Computed values

Zr (0001)/Hf-terminated orthorhombic perovskite-structured SrHfO3 (010) interface | r2SCAN+rVV10 with HSE06 band edges | n-type Schottky barrier height: 1.40 eV
Y2Zr2Cu2O in I4/mmm | r²SCAN | first-step magnesium uptake by weight of starting material: 3.2 %
Si0.09375Ge0.90625/Ge0.875Sn0.125 on Ge(001) | HSE06 with spin–orbit coupling | barrier height for electrons going from Si0.09375Ge0.90625 to Ge0.875Sn0.125: -0.0810 eV | barrier height for holes going from Si0.09375Ge0.90625 to Ge0.875Sn0.125: -0.312 eV | computed band gap Eg of Si0.09375Ge0.90625: 0.776 eV
AlHf2N MAX phase, partner: Cu(111) | r2SCAN+rVV10 | DFT (r2SCAN+rVV10) work of adhesion to the copper (111) surface: 2.34 J/m^2 | wetting ratio with the copper (111) surface calculated using r2SCAN with the rVV10 van der Waals correction: 0.63 | excess energy per unit area of the interface with copper (111) at the r²SCAN+rVV10 level: 1.51 J/m^2
Sb2Te3 monolayer in contact with PtTe2 | r2SCAN+rVV10 | rigid work of separation: 0.281 J/m^2 | sheet-to-surface distance: 3.41 Å | contact work function: 4.42 eV | E_vac(with sheet) − E_vac(without sheet): -0.0451 eV
Fm-3m Al(100) on Fd-3m MgAl2O4(100), fit 2 | r2SCAN+rVV10 with HSE06 band edges (remark: this method failed a lab check: a barrier's change between two metals on one substrate) | n-type Schottky barrier height: 2.44 eV | p-type Schottky barrier height: 4.83 eV
TiN (001)/fluorite-structured CaF2 (110) interface | r2SCAN+rVV10 | separation between the metal and substrate slabs: 2.12 Å
Cu/GaAs (110) interface | r²SCAN | interfacial energy: 1.10 J/m^2
cubic CeO2 (111) covered by trigonal MgBr2 (0001) | r2SCAN+rVV10 | work of separation per unit area: 0.339 J/m^2 | minimum interfacial distance: 3.48 Å | interface dipole Δ: -0.469 eV
tetragonal Pb2HgHf9 in P4/mmm | r²SCAN | net magnetic moment μ: 0.00 μB/atom
vertical SnS2/MoSi2N4 heterostructure of monolayers | r2SCAN+rVV10 with HSE06 band edges | barrier height for electrons going from MoSi2N4 to SnS2: -1.34 eV
Fe (110)/orthorhombic perovskite-structured LaScO3 (100) interface | r2SCAN+rVV10 with HSE06 band edges | n-type Schottky barrier height: 1.70 eV